Relaxed structures from a DFT study of the reaction Mo((CH3)3CN)2(N(CH3)2)2* → Mo(CH3C(CH2)(CH3)N)((CH3)3CN)(N(CH3)2)2* + H* on Si-terminated tetragonal MoSi2(112) precovered with 15.7 Si per nm²

They can include metastable forms and reference structures, such as a clean host or a free molecule. Learned potentials proposed many of the starting structures, and made any amorphous part.

A slab (Mo32Si106), relaxed in rev-vdW-DF2 with the first 64 atoms held:
138
Lattice="12.8556 0 0 -0.0108 12.8556 0 0 0 32.5" pbc="T T F"
Si 0.033 0.033 6
Si 6.461 0.033 6
Si 3.244 3.247 6
Si 9.672 3.247 6
Si 0.028 6.461 6
Si 6.456 6.461 6
Si 3.239 9.675 6
Si 9.667 9.675 6
Si 4.03 0.817 6.672
Si 10.458 0.817 6.672
Si 0.814 4.031 6.672
Si 7.242 4.031 6.672
Si 4.025 7.245 6.672
Si 10.453 7.245 6.672
Si 0.808 10.459 6.672
Si 7.236 10.459 6.672
Mo 1.63 1.631 7.321
Mo 8.058 1.631 7.321
Mo 4.841 4.845 7.321
Mo 11.269 4.845 7.321
Mo 1.624 8.059 7.321
Mo 8.052 8.059 7.321
Mo 4.836 11.273 7.321
Mo 11.263 11.273 7.321
Si 5.657 2.445 7.968
Si 12.085 2.445 7.968
Si 2.44 5.659 7.968
Si 8.868 5.659 7.968
Si 5.652 8.873 7.968
Si 12.079 8.873 7.968
Si 2.435 12.087 7.968
Si 8.863 12.087 7.968
Si 0.015 0.015 8.641
Si 6.443 0.015 8.641
Si 3.226 3.229 8.641
Si 9.654 3.229 8.641
Si 0.01 6.443 8.641
Si 6.438 6.443 8.641
Si 3.221 9.657 8.641
Si 9.649 9.657 8.641
Mo 4.042 0.829 9.289
Mo 10.47 0.829 9.289
Mo 0.826 4.043 9.289
Mo 7.253 4.043 9.289
Mo 4.037 7.257 9.289
Mo 10.465 7.257 9.289
Mo 0.82 10.471 9.289
Mo 7.248 10.471 9.289
Si 1.642 1.643 9.937
Si 8.069 1.643 9.937
Si 4.853 4.857 9.937
Si 11.281 4.857 9.937
Si 1.636 8.071 9.937
Si 8.064 8.071 9.937
Si 4.847 11.285 9.937
Si 11.275 11.285 9.937
Si 5.639 2.427 10.609
Si 12.066 2.427 10.609
Si 2.422 5.641 10.609
Si 8.85 5.641 10.609
Si 5.633 8.855 10.609
Si 12.061 8.855 10.609
Si 2.417 12.069 10.609
Si 8.845 12.069 10.609
Mo 0.028 0.022 11.239
Mo 6.448 6.443 11.222
Mo 6.437 0.016 11.297
Mo 3.222 3.243 11.309
Mo 9.659 3.232 11.271
Mo 0.015 6.462 11.286
Mo 3.234 9.659 11.293
Mo 9.669 9.655 11.365
Si 4.055 0.824 11.913
Si 10.476 0.834 11.9
Si 0.809 4.038 11.888
Si 7.268 4.043 11.852
Si 4.055 7.255 11.889
Si 10.475 7.257 11.927
Si 0.837 10.488 11.902
Si 7.246 10.46 11.927
Si 1.583 1.596 12.539
Si 8.03 1.604 12.545
Si 8.002 7.968 12.512
Si 4.815 4.838 12.562
Si 1.605 8.035 12.552
Si 4.842 11.231 12.622
Si 11.258 11.321 12.588
Si 11.274 4.828 12.683
Mo 12.025 2.381 13.246
Mo 5.67 2.45 13.223
Mo 8.866 5.617 13.219
Mo 2.405 5.671 13.211
Mo 5.676 8.779 13.216
Mo 2.438 12.07 13.225
Mo 8.795 12.074 13.205
Mo 12.124 8.878 13.347
Si 9.59 3.219 13.82
Si 3.226 9.583 13.836
Si 6.388 0.077 13.927
Si -0.003 6.429 13.885
Si 3.108 3.373 13.974
Si 9.677 9.803 14.009
Si 6.824 4.556 14.281
Si 4.484 6.785 14.387
Si 0.325 11.084 14.377
Si 10.737 0.42 14.467
Si 3.718 1.051 14.488
Si 0.643 4.069 14.539
Si 10.405 7.196 14.524
Si 0.624 0.672 14.616
Si 7.234 10.333 14.645
Si 7.181 7.091 14.736
Si 7.488 2.236 15.122
Si 1.219 8.684 15.137
Si 4.752 3.328 15.632
Si 3.461 11.216 15.581
Si 8.383 0.009 15.676
Si 2.152 6.564 15.677
Si 4.928 9.174 15.663
Si 11.128 2.799 15.795
Si 9.547 4.801 15.802
Si 11.259 9.749 15.818
Si 8.717 8.604 15.923
Si 5.395 12.375 16.216
Si 5.811 5.558 16.277
Si 11.88 11.996 16.493
Si 1.456 10.631 16.609
Si 0.277 5.468 16.702
Si 10.967 6.493 16.726
Si 1.585 1.034 16.845
Si 0.415 3.173 16.836
Si 10.242 0.86 16.904
Si 4.026 1.384 16.86
Si 7.536 3.973 16.852
Si 4.143 7.175 16.933
Si 7.225 11.045 16.976
Si 10.314 8.587 17.73
Si 0.614 12.13 18.259
